Calculated properties

Formula  Symmetry  Method  Density [g/cm3]  E_compound − E_competing phases [meV atom⁻¹]  Energy of cohesion [eV per atom]
GaNaI3Br  No. 14  r²SCAN+rVV10  4.16  -1  2.64